DFT results

Compound, Symmetry, Theory, Result
BaIr₂PdGa₄, "R-3m, No. 166", r²SCAN, Ir quadrupolar coupling constant CQ (absolute value) 39.9 MHz; highest nuclear quadrupole resonance frequency of iridium 20.0 MHz
CoIr₂Ge₄, "C2/m, No. 12", r²SCAN, Ir quadrupolar coupling constant CQ (absolute value) 358 MHz; highest nuclear quadrupole resonance frequency of iridium 182 MHz
BaIr₂GaB, "I4mm, No. 107", r²SCAN, Ir quadrupolar coupling constant CQ (absolute value) 798 MHz; highest nuclear quadrupole resonance frequency of iridium 405 MHz
Na₄HgBr₄, "I4/m, No. 87", r²SCAN+rVV10, Hg quadrupolar coupling constant CQ (absolute value) 20.0 MHz; highest nuclear quadrupole resonance frequency of mercury 10.0 MHz
BaIr₂In₂, "I4/mmm, No. 139", r²SCAN, Ir quadrupolar coupling constant CQ (absolute value) 108 MHz; highest nuclear quadrupole resonance frequency of iridium 54.0 MHz
Ti3TaIr2, P4/mmm, r²SCAN, Ir quadrupolar coupling constant CQ (absolute value) 374 MHz; highest nuclear quadrupole resonance frequency of iridium 187 MHz
LaIrP₂, "R-3m, No. 166", r²SCAN, Ir quadrupolar coupling constant CQ (absolute value) 145 MHz; highest nuclear quadrupole resonance frequency of iridium 72.6 MHz
Rb₂HgPdCl₆, "I4/mmm, No. 139", r²SCAN+rVV10, Hg quadrupolar coupling constant CQ (absolute value) 416 MHz; highest nuclear quadrupole resonance frequency of mercury 208 MHz
Y₃Ru₂Au, "P4/mmm, No. 123", r²SCAN, Au quadrupolar coupling constant CQ (absolute value) 201 MHz; highest nuclear quadrupole resonance frequency of gold 101 MHz
CsHgInF6, Imma, r²SCAN, Hg quadrupolar coupling constant CQ (absolute value) 214 MHz; highest nuclear quadrupole resonance frequency of mercury 112 MHz
Ba₈RhAg₂Au, "P2/m, No. 10", r²SCAN, Au quadrupolar coupling constant CQ (absolute value) 98.5 MHz; highest nuclear quadrupole resonance frequency of gold 55.2 MHz
TiAuZn, "P6₃/mmc, No. 194", r²SCAN, Au quadrupolar coupling constant CQ (absolute value) 372 MHz; highest nuclear quadrupole resonance frequency of gold 186 MHz